1. Er5Pt2Bi (I4/mcm): r2SCAN bare intraband plasma frequency ħω_p 1.98 eV, lowest principal unscreened plasma frequency 1.91 eV, lowest plasmon frequency 13.68 eV, plasmonic quality factor −ε_1/ε_2 at 633 nm 0.17, solar absorptance of an opaque sample 47 %, visible light transmittance of a 10 nm film 37 %
2. Zr4NiPd (Cmmm): r2SCAN bare intraband plasma frequency ħω_p 4.44 eV, lowest principal unscreened plasma frequency 4.28 eV, lowest plasmon frequency 13.41 eV, plasmonic quality factor −ε_1/ε_2 at 633 nm 0.28, solar absorptance of an opaque sample 38 %, visible light transmittance of a 10 nm film 21 %
3. Ca2Ag5Zn (Cmcm): r2SCAN bare intraband plasma frequency ħω_p 4.41 eV, lowest principal unscreened plasma frequency 3.38 eV, lowest plasmon frequency 8.12 eV, plasmonic quality factor −ε_1/ε_2 at 633 nm 1.7, solar absorptance of an opaque sample 22 %, visible light transmittance of a 10 nm film 38 %
4. TiPd9Sn2 (P4/mmm): r2SCAN bare intraband plasma frequency ħω_p 2.66 eV, lowest principal unscreened plasma frequency 2.42 eV, plasmonic quality factor −ε_1/ε_2 at 633 nm 0.07, solar absorptance of an opaque sample 36 %, visible light transmittance of a 10 nm film 13 %, spectral width of the hyperbolic regime 0.00 eV
5. BaIrP (P213): r2SCAN bare intraband plasma frequency ħω_p 2.38 eV, lowest plasmon frequency 12.73 eV, solar absorptance of an opaque sample 55 %, visible light transmittance of a 10 nm film 27 %, mean imaginary dielectric constant ε₂ due to interband transitions at wavelengths of 800 to 2500 nm 18
6. LaAu2AlGe (P4/nmm): r2SCAN bare intraband plasma frequency ħω_p 4.82 eV, lowest principal unscreened plasma frequency 4.57 eV, lowest plasmon frequency 13.05 eV, solar absorptance of an opaque sample 43 %, visible light transmittance of a 10 nm film 27 %, spectral width of the hyperbolic regime 0.00 eV
7. Zr3Co2RuGa3 (P-62m): r2SCAN bare intraband plasma frequency ħω_p 2.57 eV, lowest principal unscreened plasma frequency 2.29 eV, lowest plasmon frequency 17.21 eV, solar absorptance of an opaque sample 48 %, visible light transmittance of a 10 nm film 18 %, spectral width of the hyperbolic regime 0.00 eV
8. Sr2Pt4GeAs3 (P-4m2): r2SCAN bare intraband plasma frequency ħω_p 4.27 eV, lowest principal unscreened plasma frequency 2.90 eV, lowest plasmon frequency 14.88 eV, plasmonic quality factor −ε_1/ε_2 at 633 nm 0.35, solar absorptance of an opaque sample 43 %, visible light transmittance of a 10 nm film 40 %